Task: estimate the WC result for monoclinic Ni2InSb (space group P21).
Answer: electronic density of states near the Fermi level (within about 0.2 eV) 0.497 states/eV per atom

Task: estimate the revTPSS result for hexagonal molybdenum monophosphide (space group P63/mmc).
Answer: electronic density of states near the Fermi level (within about 0.2 eV) 0.412 states/eV per atom and mean Fermi velocity ⟨vF⟩ 6.224 10⁵ m/s

Task: estimate the DFT-PBE result for PdCoSi2 (space group P21/m) (+2.25% uniaxial strain along [100], other dimensions held).
Answer: electronic density of states near the Fermi level (within about 0.2 eV) 0.338 states/eV per atom, strain energy per atom 5.589 meV/atom and uniaxial stress (tension positive) 5.879 GPa

Task: estimate the DFT-PBE result for tetragonal FeNi2 (space group I4/mmm).
Answer: electronic density of states near the Fermi level (within about 0.2 eV) 0.827 states/eV per atom, mean Fermi velocity ⟨vF⟩ 3.656 10⁵ m/s, spin polarisation in the vicinity of the Fermi level -59.64 %, maximum local spin moment 2.686 μB and total-energy difference E − E_Cmmm 20.36 meV/atom

Q: What does DFT-PBE give for a sheet of MoReTe4?
A: The electronic density of states near the Fermi level (within about 0.2 eV) is 0.361 states/eV per atom.

Task: estimate the RPBE result for rhombohedral MnRuO3 (space group R3c) (+1% biaxial strain in the (0001) plane) (remark: doubtful).
Answer: electronic density of states near the Fermi level (within about 0.2 eV) 0.406 states/eV per atom, spin polarisation in the vicinity of the Fermi level 98.34 % and maximum local spin moment 3.573 μB

Q: What does DFT-PBE give for orthorhombic IrMoO5 (space group Amm2) (+3% biaxial strain in the (001) plane, other dimensions held)?
A: The electronic density of states near the Fermi level (within about 0.2 eV) is 0.347 states/eV per atom, the strain energy per atom is 36.29 meV/atom and the mean in-plane stress (negative in compression) is 13.79 GPa.

Task: estimate the WC result for a two-dimensional crystal of VZrS2Se2.
Answer: electronic density of states near the Fermi level (within about 0.2 eV) 0.508 states/eV per atom, spin polarisation in the vicinity of the Fermi level 72.71 % and maximum local spin moment 1.004 μB